First-principles data

## wurtzite indium monoantimonide
PBEsol+D3 results
remark: doubtful: it includes the strain energy of another functional's geometry
formation enthalpy: -0.07 eV atom⁻¹
measured: InSb (cubic, F-43m): formation enthalpy = -30.5 kJ/mol (298 K)

## AlTaO4 (aluminum orthotantalate) in #12
DFT-PBEsol results
remark: doubtful: it includes the strain energy of another functional's geometry
formation enthalpy: -2.96 eV atom⁻¹